First-principles data

NbN [P-6m2], substitutional Os on the N site by r2SCAN → q_Bader(Os) -1.08 e, Os magnetic moment 0 μB, trace of the relaxation volume tensor 17.7 Å^3, shortest Os-Nb interatomic distance 2.32 Å, shortest Os-N interatomic distance 2.60 Å
PtAl2 [Fm-3m], Os diffusing by the vacancy mechanism, substituting for Al, as a complex with a vacant Al site by r2SCAN → Bader charge of Os in the lowest-energy configuration -2.18 e, Os magnetic moment in the lowest-energy configuration 0 μB, defect relaxation volume in the ground state -9.1 Å^3, closest Os-Al contact in the lowest-energy structure 2.56 Å, closest Os-Pt contact in the lowest-energy structure 2.93 Å
CoSi2 [Fm-3m], Os interstitial defect by r2SCAN → q_Bader(Os) -1.36 e, Os magnetic moment 0 μB, trace of the relaxation volume tensor 9.9 Å^3, shortest Os-Si interatomic distance 2.45 Å, shortest Os-Co interatomic distance 2.64 Å
TiC [Fm-3m], Os interstitial defect by r2SCAN → q_Bader(Os) -0.48 e, Os magnetic moment 0 μB, trace of the relaxation volume tensor 22.4 Å^3, shortest Os-C interatomic distance 2.18 Å, shortest Os-Ti interatomic distance 2.25 Å